Within rev-vdW-DF2, SiH3Cl adsorbed on bare cubic TaN(100), distorted (coverage 0.65 per nm², intact) (remark: partly dissociated, with a bond stretched by over 18%; distant slab atoms move, so it may depend on the cell's size; the thin slab distorts; the surface is metastable, as it has a lower form; at best metastable, as a reacted form is lower in r2SCAN+rVV10) is found to have a shortest interfacial Si-Ta bond, adsorbate Si to substrate Ta of 2.70 angstrom.

Within rev-vdW-DF2, SiClF adsorbed on Si-terminated TaSi2(10-12) is found to have a nearest-neighbour Si_ads–Ta_surf distance of 2.51 angstrom, a shortest Si(adsorbate)–Si(surface) bond length of 2.59 angstrom, a d(F–Si) in the adsorbate of 1.61 angstrom and a d(Si–Cl) in the adsorbate of 2.07 angstrom.

Within vdW-DF2, SiH3(NiPr2)/Ta(110), clean surface (coverage 0.81 per nm², intact) (remark: at best metastable, as a reacted form is lower in r2SCAN+rVV10) is found to have a shortest interfacial Si-Ta bond, adsorbate Si to substrate Ta of 2.70 angstrom.